Crystal  System  Theory  Remark  Electron SBH at the interface on the tail side of the polarization vector [eV]  Conduction-band offset from the electrode Fermi level (P toward the interface) [eV]  Hole Schottky barrier height with polarization pointing away from the interface [eV]  Φp (P pointing toward the interface) [eV]
slab of Pca2_1 Hf0.5Zr0.5O2(111) in contact on both sides with the (111) surface of short-circuited platinum electrodes  6 cation planes thick, ordered alloy, fcc Pt strained to fit the film, abrupt single-domain model, polarization counted from cubic fluorite, with W in place of all the outermost cations and 1 O added for each outermost cation at its top interface, polarized toward the top interface  TASK on r2SCAN+rVV10 geometries  the same calculation in HSE06 missed its lab check; an electrode reconstructed; the film became distorted at an interface  2.77  2.23  2.63  3.16
MFM capacitor at V = 0 (film: Pca21 Hf0.5Zr0.5O2 (001), both electrodes: TaN (111) with Ta termination)  8 cation planes thick, ordered alloy, rock-salt TaN strained to fit the film, abrupt single-domain model, polarization counted from cubic fluorite, with 1/2 O removed and 1/2 F added for each outermost cation at its top interface, polarized away from the top interface  PBEsol with a finer k-mesh on r2SCAN+rVV10 geometries  the same calculation in HSE06 missed its lab check  0.98  1.51  3.08  2.55
MFM capacitor at V = 0 (film: Pca21 Hf0.5Zr0.5O2 (001), both electrodes: TiN (111) with Ti termination)  8 cation layers, ordered alloy, rock-salt TiN pseudomorphic to the film, abrupt, single domain, P = 0 for cubic fluorite, electrode metal of the first plane at the top interface substituted by Ru, P pointing away from the top interface  PBEsol with a finer k-mesh on r2SCAN+rVV10 geometries  the same calculation in HSE06 missed its lab check; the film became distorted at an interface  1.15  0.27  2.85  3.72
ferroelectric o-phase (Pca21) ZrO2 (111) layer between two grounded Ru (0001) contacts  6 cation planes thick, hcp Ru strained to fit the film, abrupt single-domain model, polarization counted from cubic fluorite, with 1/2 O removed and 1/2 N added for each outermost cation at its top interface, polarized toward the top interface  PBEsol with a finer k-mesh on r2SCAN+rVV10 geometries  the same calculation in HSE06 missed its lab check  1.34  1.25  2.47  2.57
wurtzite-type Al0.67Sc0.33N(0001) capacitor with N-terminated TiN(111) electrodes at zero bias  8-cation-plane alloy slab with ordered zigzag chains of the minor cation, TiN in the NaCl structure epitaxially strained to the slab, atomically abrupt contacts, no domain walls  self-consistent HSE06 on r2SCAN+rVV10 geometries  the same calculation in HSE06 missed its lab check; the electrode is strained by up to 5.6%; a hybrid is unreliable in the metal  3.12  3.06  1.07  1.13
wurtzite Al0.86B0.14N(0001) film sandwiched between two Pt(111) electrodes under short-circuit boundary conditions  tFE = 8 cation layers, ordered alloy (minority-cation zigzag chains), Pt (fcc) strained to the FE, abrupt interfaces, single domain  TASK on r2SCAN+rVV10 geometries  the same calculation in HSE06 missed its lab check; an electrode reconstructed  4.72  4.68  1.44  1.48
a shorted capacitor of polar (Pca21) ZrO2 (001) between Mo(110) electrodes  8 cation planes thick, bcc Mo strained to fit the film, abrupt single-domain model, polarization counted from cubic fluorite, with 1/2 O removed and 1/2 F added for each outermost cation at its top interface, polarized away from the top interface  HSE06 band edges on the r2SCAN+rVV10 line-up  this method missed its lab check  1.80  1.84  3.75  3.72
ferroelectric o-phase (Pca21) Hf0.5Zr0.5O2 (111) layer between two grounded Ru (0001) contacts  6 cation planes, ordered alloy film, hcp Ru strained in-plane to the film, monodomain with abrupt interfaces, P from cubic fluorite, top electrode's first atomic layer swapped entirely for Pt, down-polarized (away from the top interface)  PBEsol with a finer k-mesh on r2SCAN+rVV10 geometries  the same calculation in HSE06 missed its lab check  2.04  1.77  1.97  2.25